Calculated properties

When trigonal CsAgHfF6 (P312, no. 149) (shear strain of +2.25% between the [1-100] and [11-20] directions) is calculated with hybrid DFT (HSE06), the average nearest-neighbor distance is 2.179 Å, the shortest Ag nearest-neighbour distance is 2.502 Å and the longest Ag bond length in the first coordination shell is 2.515 Å.
When tetragonal RbNa2BN2 (I4/mmm, no. 139) (with the lattice vectors of KNa2BN2) is calculated with hybrid DFT (HSE06), the average nearest-neighbor distance is 1.983 Å and the ⟨d⟩ from the Rb site to its 20 NNs is 3.237 Å.
When orthorhombic CsAlSeS (Ama2, no. 40) (uniaxial strain ∥ [001]: +1%, transverse dimensions constant) is calculated with DFT (r2SCAN), the average nearest-neighbor distance is 2.634 Å, the shortest Cs nearest-neighbour distance is 3.630 Å and the longest Cs bond length in the first coordination shell is 4.376 Å.
We ran DFT (PBEsol) on Co2NiSn3 (C2/m) (on the lattice of Co2NiAl3) and found that its average nearest-neighbor distance is 2.387 Å and its mean radius of the first coordination shell around the tin site is 2.608 Å.